Calculated properties

According to rVV10, C6Cl2FN3O6 (No. 5) (under 1.5 GPa pressure) has a hole effective mass mh* harmonically averaged over directions of 3.875 m_0. At the MS2 level, BaAl2O4 (P6322) (+1.2% uniaxial strain along [0001]) (remark: doubtful) shows a hole effective mass mh* harmonically averaged over directions of 2.113 m_0. According to WC, AuLiO4Sr2 (No. 123) (under biaxial strain of -2% in the (001) plane) has a hole effective mass mh* harmonically averaged over directions of 1.274 m_0. At the DFT-r2SCAN level, Pb2SnCdTe4 (R3m) (R3m order with 30% unlike pairs) shows a hole effective mass mh* harmonically averaged over directions of 0.241 m_0 and a relative energy vs. R-3m ordering of 1.785 meV atom⁻¹.